Computed values

At the r2SCAN meta-GGA level, the Sc3Si5/ZnO(0001) metal-semiconductor junction shows an interface energy of -4.80 J/m².
At the r2SCAN meta-GGA level, Sr on GaN(0001) shows an interface energy of 0.54 J/m².
According to r2SCAN meta-GGA, ZrIr3 on AlGaN2(0001) has an interface energy of 1.53 J/m².
According to r2SCAN meta-GGA, the Mo5Si3/ZnO(10-10) metal-semiconductor junction has an interface energy of 1.73 J/m².
At the r2SCAN meta-GGA level, the ScSi/AlAs(110) metal-semiconductor junction shows an interface energy of -0.03 J/m².
According to r2SCAN meta-GGA, the PdSi/AlSb(001) metal-semiconductor junction has an interface energy of 0.37 J/m².
At the r2SCAN meta-GGA level, the La2Ni3/InGaP2(001) metal-semiconductor junction shows an interface energy of -2.22 J/m².
At the r2SCAN meta-GGA level, the ErSi/Si(110) metal-semiconductor junction, with interfacial Ga shows an interface energy of 0.95 J/m².
At the r2SCAN meta-GGA level, the Er/CdZnTe2(001) metal-semiconductor junction shows an interface energy of -1.92 J/m².
At the r2SCAN meta-GGA level, the ZrC/CdTe(001) metal-semiconductor junction shows an interface energy of 0.78 J/m².
At the r2SCAN meta-GGA level, the Ni2Si/Si(110) metal-semiconductor junction, with interfacial Hf shows an interface energy of 0.75 J/m².
According to r2SCAN meta-GGA, the Ru2Si/Ge(111) metal-semiconductor junction has an interface energy of 0.64 J/m².
At the r2SCAN meta-GGA level, PtSn4 on AlN(0001) shows an interface energy of 1.82 J/m².
At the r2SCAN meta-GGA level, the TiSi2/Si(111) metal-semiconductor junction, with interfacial Ir shows an interface energy of 0.79 J/m².
According to r2SCAN meta-GGA, the LaRh2/diamond(111) metal-semiconductor junction has an interface energy of 3.64 J/m².
At the r2SCAN meta-GGA level, the LaPd3/SiGe(100) metal-semiconductor junction shows an interface energy of -0.19 J/m².
According to r2SCAN meta-GGA, ScSi on InAs(110) has an interface energy of -0.36 J/m².
According to r2SCAN meta-GGA, the Ba/InAlP2(110) metal-semiconductor junction has an interface energy of -1.80 J/m².
According to r2SCAN meta-GGA, the Pd3Sn/diamond(100) metal-semiconductor junction has an interface energy of 4.85 J/m².
According to r2SCAN meta-GGA, the CaSi/ZnO(000-1) metal-semiconductor junction has an interface energy of -3.71 J/m².
At the r2SCAN meta-GGA level, YAu on β-Ga2O3(100) shows an interface energy of -3.53 J/m².
According to r2SCAN meta-GGA, MoSi2 on Si(110), with segregated Ag has an interface energy of 1.84 J/m².
At the r2SCAN meta-GGA level, the MoNi3/Cd2SeTe(110) metal-semiconductor junction shows an interface energy of 1.14 J/m².
At the r2SCAN meta-GGA level, the Ti2AlC/diamond(100) metal-semiconductor junction shows an interface energy of 1.33 J/m².